BaAg$_2$Te$_2$Se$_6$ (P$\bar{1}$) was studied in HSE06, where its theoretical energy gap equals 1.07 eV.
Within r2SCAN, TiNbP$_2$ (P$\bar{3}$m1) is found to have an abs. cross section per particle volume (small sphere in water, 400–700 nm) of 14 μm²/μm³ and an abs. cross section per particle volume (small sphere in water, 700–1350 nm) of 5.3 μm²/μm³.
Within r2SCAN+rVV10, Cs4Ti3S14 (C2/c) is found to have an energy above hull (E$_{hull}$) of 0.0 meV atom⁻¹, a cohesive energy of 4.12 eV atom⁻¹ and a density ρ of 3.32 g/cm3.
MgAuAl$_4$Ge$_2$ (R$\bar{3}$m) was studied in r2SCAN, where its average Mg Bader charge equals 1.61 e, its average Au Bader charge equals -3.90 e, its average Al Bader charge equals 1.84 e and its average Ge Bader charge equals -2.53 e.